Computed values

LAK predicts that LiGaO₂ [P4/mmm] (ε = +1.6% along [001], all other strain components zero) has a CBM effective mass of 0.20 m₀. GFN1-xTB (tight binding) predicts that TiO₂-II (remark: doubtful) has a CBM effective mass of 4.25 m₀. Measurements on TiO2 (anatase, I41/amd) find an electron mass of 1 m_e (smallest effective mass, slightly oxygen-deficient). DFT-PBEsol gives WMoO₆ [Cmm2] (ε = +3% along [001], all other strain components zero) (remark: doubtful) a CBM effective mass of 0.36 m₀. optB88-vdW gives Mg₃SSe₂ [I4̄m2] a CBM effective mass of 0.21 m₀. DFT-r2SCAN predicts that In2ScAlN4 [Cm] (-2% uniaxial strain along [100]) has a CBM effective mass of 0.21 m₀. PBE+D3 predicts that demicheleite-(Br) (BiSBr) [Pnma] (ε_biax = +1.5% in the (100) plane) has a CBM effective mass of 0.39 m₀. DFT-r2SCAN predicts that In₃Al₃PAs₅ [P3m1] has a CBM effective mass of 0.10 m₀. DFT-PBEsol predicts that Ba₂HgO₃ [C2/c] has a CBM effective mass of 0.48 m₀.